Simulation summary

Within LDA+U, a (112̄0) slab of MnO₆PbTe (P312, trigonal) (10.2 Å thick film) (remark: not the ground state) is found to have a net magnetic moment μ of 0.33 μB/atom.

Within LDA, Mn₃PtNi₄ intermetallic (Cmmm, orthorhombic) is found to have a net magnetic moment μ of 1.52 μB/atom.

Within GGA-PBEsol, Mn₃V₃Si₂ (manganese vanadium silicide) (Pn3̄m, cubic) (remark: doubtful) is found to have a net magnetic moment μ of 0.24 μB/atom.

A (110) slab of Ta₅Fe intermetallic (P4/mmm, tetragonal) (9.0 Å thick film) was studied in HISS, where its net magnetic moment μ equals 0.07 μB/atom.

Within r²SCAN, Cr₅MgSe₂Te₆ (R3m, rhombohedral) is found to have a net magnetic moment μ of 1.14 μB/atom.

The (100) surface of FeCoPd2 (I4/mmm) (7.5 Å film) was studied in LDA, where its net magnetic moment μ equals 1.40 μB/atom.

Within HSE12s, the (110) surface of CoPdNi2 (P4/mmm) (9.1 Å film) (remark: doubtful: the cells may be in different spin or electronic states, so their differences needn't come from the stated change) is found to have a net magnetic moment μ of 1.06 μB/atom.

Y₂Fe₃Al intermetallic (P6₃/mmc, hexagonal) was studied in GGA-PBEsol, where its net magnetic moment μ equals 0.65 μB/atom.

A (001) slab of MnRhP (manganese rhodium phosphide) (Pnma, orthorhombic) (3.5 Å thick film) was studied in r²SCAN, where its net magnetic moment μ equals 1.51 μB/atom.

A (100) slab of YMn₂Si₂ (yttrium manganese silicide) (I4/mmm, tetragonal) (5.8 Å thick film) was studied in GGA-PBEsol, where its net magnetic moment μ equals 0.79 μB/atom.

MoS₂Se₂V (Cm, monoclinic) was studied in vdW-DF-cx, where its net magnetic moment μ equals 0.13 μB/atom.

A (0001) film of NbCo3 (about 14 Å thick, with Cu for the outermost Co) was studied in GGA-PBEsol, where its net magnetic moment μ equals 0.12 μB/atom.

A film with its surfaces parallel to the (112̄0) planes of FrCrSe₂ (francium chromium selenide) (≈8-Å-thick layer, indices in the ordered crystal's lattice basis) was studied in r²SCAN, where its net magnetic moment μ equals 0.75 μB/atom.

The (100) surface of Ru2Co3 (C2/m) (3.6 Å film) was studied in r2SCAN+rVV10, where its net magnetic moment μ equals 2.01 μB/atom.

Within LDA, a (110) slab of RhCoZnAl intermetallic (F4̄3m, cubic) (8.2 Å thick film) is found to have a net magnetic moment μ of 0.15 μB/atom.

Fe2Rh8Zn2Sn3Pb (I4/mmm) was studied in HSE, where its net magnetic moment μ equals 0.54 μB/atom.

Within r²SCAN, a (112̄0) slab of La₂ZnVO₆ (lanthanum zinc vanadium oxide) (R3̄, rhombohedral) (5.6 Å thick film) is found to have a net magnetic moment μ of 0.10 μB/atom.

Within HSE, the (110) surface of Hf5Mn4Ga (P4/mmm) (6.7 Å film) is found to have a net magnetic moment μ of 1.00 μB/atom.

Within HSE, a film with its surfaces parallel to the (001) planes of Fe₂Pd₈Au intermetallic (≈12-Å-thick layer, indices in the ordered crystal's lattice basis) (remark: doubtful: the cells may be in different spin or electronic states, so their differences needn't come from the stated change) is found to have a net magnetic moment μ of 0.87 μB/atom.

InCrBF6 (P1) was studied in GGA-PBEsol, where its net magnetic moment μ equals 0.44 μB/atom.

Within GGA-PBEsol, a (101̄0) slab of FeIrGa intermetallic (P6̄2m, hexagonal) (4.1 Å thick film) is found to have a net magnetic moment μ of 1.08 μB/atom.

Fe₂C (iron carbide) (Pbcm, orthorhombic) was studied in r²SCAN, where its net magnetic moment μ equals 1.27 μB/atom. As measured, Fe2C (χ, C2/c) has a saturation moment per atom of 1.17 μB.

Within r²SCAN, a (101̄0) slab of hexagonal Laves phase Fe₂Hf (12.6 Å thick film) is found to have a net magnetic moment μ of 1.34 μB/atom.

A film with its surfaces parallel to the (010) planes of Sc₂NiAs (scandium nickel arsenide) (thickness ≈ 9 Å, indices referred to the ordered cell, Au substituted for the outermost Ni) was studied in r²SCAN, where its net magnetic moment μ equals 0.11 μB/atom.

A (010) slab of Ni₅Si (nickel silicide) (Cmmm, orthorhombic) (10.2 Å thick film) was studied in GGA-PBEsol (remark: doubtful), where its net magnetic moment μ equals 0.13 μB/atom.

Within HSE, a (10-10) film of Fe3Al (about 9 Å thick ({10-10} on the underlying hexagonal axes), with Ni for the outermost Fe) is found to have a net magnetic moment μ of 1.84 μB/atom.

A (001) slab of Co₂SnGe (cobalt tin germanide) (P2₁/c, monoclinic) (5.4 Å thick film) was studied in GGA-PBEsol, where its net magnetic moment μ equals 0.39 μB/atom.

The (100) surface of EuRhSi3 (I4mm) (8.3 Å film) was studied in GGA-PBEsol, where its net magnetic moment μ equals 1.36 μB/atom.

Within HSE, a (100) film of Pd7Ni5 (about 11 Å thick, with Au for the outermost Ni) (remark: doubtful: the cells may be in different spin or electronic states, so their differences needn't come from the stated change) is found to have a net magnetic moment μ of 0.56 μB/atom.

Ir₃Co intermetallic (Imm2, orthorhombic) was studied in BEEF-vdW, where its net magnetic moment μ equals 0.67 μB/atom.

Fe4CoPt2Ni (P4mm) was studied in r²SCAN, where its net magnetic moment μ equals 1.98 μB/atom.

The (0001) surface of La3Co3Sb (P63/m) (8.5 Å film) was studied in HSE, where its net magnetic moment μ equals 0.47 μB/atom.